Computed values

A Ge_Ga center in ScPtGa in P31m (site fraction 1/9) was studied in GGA-PBEsol, where its density of states N(E) averaged over approximately EF ± 0.4 eV equals 0.535 states/eV per atom.